compound, symmetry, system, functional, remark, result
an As vacancy with added F near the interface of Al2O3 on As-terminated GaAs(001), -, "0.7 Å into the GaAs from interface 1, the upper As-terminated (001) face of GaAs against Al2O3", HSE, one site in one model; a metastable level; its depth differs with its charge; this method missed its lab check, (+2/+1) charge transition level above the VBM of GaAs 0.58 eV
interstitial Ru in amorphous MgAl₂O₄, -, "+2 charge state, Fermi level at the middle of the gap, averaged over supercells using the most stable site in each", HSE06 on r2SCAN geometries, not checked against measurements; a learned potential made the glass, solution energy relative to an isolated Ru atom -2.21 eV
"O-substituted SiGe (F-43m, Si-site dopant fraction 6.25%, dopant concentration 1.5×10²¹ cm⁻³)", -, "ordered alloy, periodic array of neutral dopants, at the undoped r2SCAN lattice, site symmetry mm2, no spin-orbit coupling", r²SCAN, "not checked against measurements; the host is distorted throughout the cell; another form is close in energy, and other methods may prefer it; its carriers are neither clearly free nor bound", dopant-induced energy shift of the lowest-lying state split from the valence-band edge -0.366 eV; SW of the lowest VBM sublevel 15 %; energy of the second-lowest VBM-derived level in the doped crystal relative to the undoped VBM -0.303 eV; spectral weight carried by the second-lowest component of the split valence band maximum 27 %; ΔEVB of the third-lowest split valence band edge level on doping 0.009 eV; spectral weight of the third-lowest component of the split valence band edge 27 %
"deposition of W(s) from WBr₅(g) and 5/2 CH₃CH(CH₃)OH(g), releasing 5/2 CH₃C(CH₃)O(g) and 5 HBr(g)", -, -, CCSD(T) with measured sublimation enthalpies, -, ΔH_298K for the reaction 1.75 eV
NiSi2, Fm-3m, "Li migration by the vacancy mechanism, on Si's site, paired with a vacancy of Si, rich limits set by the pure elements or spontaneous vacancies, ignoring other compounds", optB86b-vdW on r2SCAN geometries, the same calculation in r2SCAN missed its lab check; may not be converged with the cell's size; an upper bound; diffusion in real samples may be far faster, "activation energy of diffusion with equilibrium vacancies, Ni-rich 1.58 eV; activation energy of diffusion with equilibrium vacancies, Si-rich 2.07 eV"
c-silicon, -, "(Ag_Si + Hᵢ) complex, most favourable atomic arrangement for each defect charge", HSE, the spin is unsure, "(1-/0) charge transition level above the VBM 0.76 eV; pressure dependence of the (0/-1) level above EV, d(ET − EV)/dP -30 meV/GPa; pressure coefficient of the (0/-1) transition level relative to the conduction band, as depth below the CBM 12 meV/GPa"
reaction Cu(iPr-amd)* → Cu* + iPr-amd* on Al-terminated θ-CuAl2(001) precovered with 1.1 iPr-amd per nm², -, "1.83 nm² cell, iPr-amd: N,N'-diisopropylacetamidinate", harmonic transition-state theory on r2SCAN+rVV10//rev-vdW-DF2, "the same calculation in rev-vdW-DF2 missed its lab check on clean surfaces' barriers; the barrier may be too high, as the path starts above the reactants' lowest state; the saddle has no imaginary mode on a rigid slab; the surface itself rearranges; the layer rearranges into a higher form than its reference, and a lower one may exist; may be too fast, as any rise to the separated fragments isn't counted", log10 of the forward rate constant in s⁻¹ at 200 °C 1.1; log10 of the forward rate constant in s⁻¹ at 300 °C 3.2; log10 of the forward rate constant in s⁻¹ at 400 °C 4.8; decadic logarithm of the reactive sticking coefficient at 300 °C in the absence of blocking by the layer 0.0
bare (111)-oriented platinum surface, -, "surface Pt atom (bonded to 9 Pt, and to W of the adsorbate; 0.3 Å above the adsorbate-free surface's top heavy atom) beside the adsorbed product of the step WF6 → WF5* + F*, coverage 0.94 × 10¹⁴ cm⁻²", r2SCAN on r2SCAN+rVV10 geometries, the program warned about the relaxation's electronic state; the product may have lower forms, Q_Bader of Pt (ground state) -0.32 e; Bader charge of Pt with the core hole (hole charge included) -0.26 e
H interstitial in amorphous In-Ga-Zn-O (In:Ga:Zn = 10:1:1), -, "EF at CBM, ½H₂ as reference state, 177-atom structure no. 1", r²SCAN, "a learned potential made the glass; the activation energy is too high, to judge by measurements", "sum of the lowest formation energy and the long-range migration barrier, charge +1 -0.35 eV"
the aqueous cleavage of the Si-Si bond of SiH2F-SiH3 (a cluster model of silicon) by NH2O⁻, -, "3 further explicit waters, etchant at 1 mol/L, associative path", ωB97M-V/C-PCM//B3LYP-D4, "this method missed its lab check; rough, as its top isn't a saddle", Gibbs free energy of activation ΔG‡ at 25 °C for the greatest climb from the reactants or any previously reached minimum (whether or not on the path) 78.0 kJ/mol; log10 of the Eyring rate constant per bond (s⁻¹) at 25 °C and 1 M etchant -0.9
transition state of the gas-phase protolysis CrO2Cl2 + HN(CH3)2 → CrO2(N(CH3)2)Cl + HCl, -, singlet reaction channel, ωB97X-D3(BJ), -, r_Cr–Cl (breaking bond) 3.20 Å; Cr-Cl Mayer bond order (breaking bond) 0.21; r_H–N (breaking bond) 1.21 Å; H-N Mayer bond order (breaking bond) 0.48; distance between the Cr and N atoms of the bond being made 1.91 Å; Mayer bond order of the incipient Cr···N bond 0.83
bixbyite yttrium(III) oxide, -, "Ni_Y defect, charge 0, spin 1/2, on the Y site with 6 O at a mean 2.28 Å, about Ci symmetry, nucleus: Y with 6 O at 2.20 to 2.35 Å, 4.0 Å from the atom with the most spin, mean of 2 alike", PBEsol on HSE06 geometries, -, N↑ − N↓ in the atom's Voronoi cell 0.004 electrons
2H-aluminum nitride, -, "vanadium substitutional on aluminum, charge +1, spin 1/2, about Cs symmetry, nucleus: Al with 4 N at 1.87 to 1.92 Å, 3.15 Å from the atom with the most spin, mean of 2 alike", r2SCAN on HSE06 geometries, sensitive to the k-mesh; the isotropic part lacks core polarization, ²⁷Al isotropic hyperfine coupling constant 15.0 MHz; ²⁷Al anisotropic hyperfine constant b (A∥ = a + 2b) 1.33 MHz
the reaction CF3C(O)CCO* → CC(CF3)O* + CO* on Rh(100), -, -, rev-vdW-DF2, not checked against measurements, "energy change of the surface reaction, each species adsorbed on its own -0.71 eV"
the intermediate in the aqueous cleavage of the Ge-O bond of GeH(SiH3)2-OH (a cluster model of SiGe) by F⁻, -, "3 further explicit waters, etchant at 1 mol/L, associative path; at this point: adduct", B3LYP-D4/C-PCM, -, d(Ge–O) for the bond to the leaving group 1.922 Å; interatomic distance between Ge and F in the new bond 2.348 Å; bond angle between the newly attached and departing groups 175 deg
monoclinic HfO2, P21/c, "Sn on Hf's site next to Sr on Hf's site, charge -2, atom: Sr with 7 O at 2.29 to 2.49 Å, part of the defect", r²SCAN, -, QTAIM atomic charge of Sr in the ground state 1.58 e
adsorbed atomic Si on Mo/Si-terminated MoSi₂(103) (C11b phase), -, "ideal, unreconstructed surface", RPBE, not checked against measurements; this ideal face wouldn't be stable in equilibrium; may not be converged with the cell's size, ΔEf^eff vs. stoichiometric bulk at 300 °C -0.14 eV
"Ru(0001), with a quarter layer of O in hcp hollows (2×2)", -, "C atom (bonded to 2 H, N and C) of intact adsorbed HNEtMe, coverage 0.99 per nm²", r2SCAN ΔSCF on r2SCAN+rVV10 geometries, not checked against measurements, "core-level C 1s binding-energy shift (relative to C bonded to 2 H, N and C in gaseous HNEtMe, after adding the adsorbate-free surface's work function) -0.69 eV; initial-state part of the C 1s shift (relative to C bonded to 2 H, N and C in gaseous HNEtMe, after adding the adsorbate-free surface's work function) 1.61 eV; final-state (screening) part of the C 1s shift (relative to C bonded to 2 H, N and C in gaseous HNEtMe, after adding the adsorbate-free surface's work function) -2.30 eV"
amorphous WO3, -, "reaction W-O + HBr → W-Br + H-O of one molecule with one W-O bond, at one 1.69 Å bond picked as typical, with the attacked W bonded to 5 O, and the leaving O to 1 W", r2SCAN+rVV10, "this method missed its lab check on reaction energies; a learned potential made the glass; its cells are open ones, with large voids; the search is unsure in glasses with a metal; the attacked bond doesn't fully break", "ΔG of reaction at 25 °C, 1 bar per gas 0.32 eV; ΔG of reaction at 400 °C, 1 bar per gas 0.90 eV; ΔG of reaction at 900 °C, 1 bar per gas 1.65 eV"
InGaZnO₄ (IGZO), P2/m, "(V_In + Hᵢ) complex, ordered cation arrangement, at the In site with 6 O nearest neighbours, mean distance 2.19 Å, net magnetization 1 μB in charge state -1 and 0 μB in charge state -2", DD-r2SCAN, such values missed their lab check, "Franck–Condon relaxation energy in charge state -1 after a vertical transition from charge state -2 1.17 eV; Huang–Rhys factor S for relaxation in charge state -1 from the geometry of charge state -2 37; effective phonon energy ħΩ in charge state -1, along the -1/-2 configuration coordinate 28 meV; Franck–Condon relaxation energy in charge state -2 after a vertical transition from charge state -1 1.29 eV; Huang–Rhys factor S for relaxation in charge state -2 from the geometry of charge state -1 35; effective phonon energy ħΩ in charge state -2, along the -1/-2 configuration coordinate 33 meV"
TaN (tantalum mononitride), P6̄m2, "vacancy-mediated osmium diffusion, substitutional on the N site, paired with V_N", RPBE on r2SCAN geometries, not checked against measurements; activation energies built on it missed their lab check, "activation energy for migration within the (001) plane 3.64 eV; upper-bound activation energy for migration in three dimensions 4.36 eV; E_saddle,max (solute hops) − E_min (solute–vacancy pair) 1.88 eV"
the reaction SiH3Cl* → SiH2Cl* + H* on Ru/Si-terminated CsCl-type RuSi(110) precovered with 14.4 Si per nm², -, 0.97 nm² cell, RPBE//rev-vdW-DF2, it binds differently on the clean surface, "ETS(covered) − ETS(clean), both relative to the gas phase 1.62 eV"
(101̄0) surface of β-Si₃N₄ terminated by NH₂ (4.5 nm⁻²) and NH (4.5 nm⁻²), -, "etch step (*N)SiF3 + HCl(g) → *NH + SiClF3(g) (HCl breaking the last Si-N back bond; once the site has reacted with 2 HF; the site also has a dative bond to *NH2), 1.32 nm² supercell", HSE06-D3(BJ)//r2SCAN+rVV10, -, "theoretical energy gap Eg of the thin slab with its surface states prior to the reaction 4.70 eV; slab valence band maximum (VBM) including surface states, relative to vacuum, before reaction -5.64 eV; slab LUMO energy vs. vacuum before the reaction step -0.94 eV; theoretical E_LUMO − E_HOMO of the reacted thin slab (surface states counted, any gas product removed) 4.51 eV; position of the slab's highest occupied electronic level after the step and loss of any gaseous product (vacuum level set to zero) -5.39 eV; slab LUMO energy vs. vacuum after reaction, with any gas-phase product removed -0.88 eV"
monoclinic zirconium oxide, -, "Tc_Zr defect, spin state with total moment 2 μB for defect charge -3 and 1 μB for defect charge -4, metastable form of the defect at charge -3", HISS, one charge is never the lowest (negative U); the host also self-traps holes; such values missed their lab check, "Eem for hole capture at q = -4 (vertical, if radiative) 4.12 eV"